Q: What does r2SCAN give for GaPOS3 (P1)?
A: The lattice parameter along the a axis is 5.265 Å, the lattice parameter b is 5.624 Å, the cell length c is 5.679 Å, the mass per unit volume is 2.794 g/cc, the avg. NN distance r_NN is 1.855 Å and the shortest S nearest-neighbour distance is 2.043 Å.